Formula	Symmetry	Case	Method	Average outward breathing displacement of the defect's nearest neighbours [Å]	Maximum host-atom displacement Δr_max [Å]
gold bismuth telluride AuBiTe4	P2/m	neutral Au vacancy (V_Au), 24-atom cell	DFT (PBEsol)	-0.322	0.341
Mg2ZnO3	P21/m	neutral O vacancy (next to 3 Mg and 3 Zn), 24-atom cell	DFT (PBEsol)	-0.049	0.330
Y2ZnS4	Fd-3m	neutral Y-on-Zn antisite, 28-atom cell	r2SCAN meta-GGA	0.165	0.166
rock-salt ZnO	Fm-3m	neutral O vacancy, 32-atom cell	r2SCAN meta-GGA	-0.067	0.067
yttrium indium nitride YInN2	P4/mmm	neutral N vacancy (V_N) (next to 2 In and 4 Y), 32-atom cell	DFT (PBEsol)	0.029	0.078
yttrium scandium indium nitride YScInN3	I4mm	neutral Sc on the Y site (Sc_Y), 30-atom cell	DFT (PBEsol)	-0.068	0.088
niobium tungsten molybdenum sulfide NbW2MoS8	P3m1	neutral Nb on the W site (Nb_W) (site 2 of 2), 36-atom cell	PBE+D3(BJ)	0.032	0.036
ordered Sn0.0625Ge0.5625Si0.375	P3m1	neutral Si vacancy (V_Si) (site 5 of 6), 48-atom cell	DFT (PBE)	-0.288	0.573
tantalum molybdenum telluride TaMoTe4	P-6m2	neutral Te vacancy (V_Te) (next to 3 Ta), 24-atom cell	rev-vdW-DF2	-0.219	0.274
gallium oxide Ga2O3	P-1	neutral O vacancy (V_O) (site 2 of 3), 30-atom cell	DFT (PBE)	-0.029	0.358
ordered In0.5GaAl0.5O3	Cm	neutral O vacancy (V_O) (next to 1 Al, 2 Ga and 1 In), 30-atom cell	DFT (PBEsol)	-0.050	0.525
niobium molybdenum carbide NbMoC2	Pmm2	neutral Mo vacancy (V_Mo), 32-atom cell	r2SCAN meta-GGA	0.183	0.213
Zn7S4Se2Te	R3m	neutral Zn vacancy (V_Zn) (site 4 of 7), 42-atom cell	r2SCAN meta-GGA	-0.234	0.263
HfTiS4	Pc	neutral S vacancy (site 4 of 4), 24-atom cell	DFT (PBE)	0.140	0.517
GeSi9	R3m	neutral Si-on-Ge antisite, 40-atom cell	DFT (PBEsol)	-0.034	0.042
SnNbS3Se	P3m1	neutral Se vacancy (V_Se), 24-atom cell	PBE+D3(BJ)	0.325	0.377
NbWCo4 intermetallic	F-43m	neutral W on the Nb site (W_Nb), 24-atom cell	DFT (PBEsol)	-0.025	0.080
ordered GaSe0.875S0.125	P1	neutral Ga vacancy (V_Ga) (site 3 of 8), 32-atom cell	PBE+D3(BJ)	-0.262	1.260
tantalum tungsten molybdenum nitride TaWMo2N4	P2/m	neutral Ta vacancy (V_Ta), 32-atom cell	r2SCAN meta-GGA	0.004	0.135
Zr2CN	P4/mmm	neutral N vacancy (V_N), 32-atom cell	r2SCAN meta-GGA	0.091	0.097
ZrTiC2	R-3m	neutral Zr vacancy, 28-atom cell	DFT (PBE)	0.074	0.077
HfZrSi2O8	I-4m2	neutral Zr-on-Si antisite (site 2 of 2), 36-atom cell	DFT (PBE)	0.244	0.270
tin carbide SnC	P6_3mc	neutral C vacancy (V_C) (site 4 of 4), 48-atom cell	DFT (PBEsol)	-0.101	0.113
ScAlCO	P63mc	neutral C vacancy, 32-atom cell	DFT (PBEsol)	0.081	0.086